Sr₂PH in R3̄m was studied in r2SCAN+rVV10, where its net magnetization equals 0.00 Bohr magnetons per atom.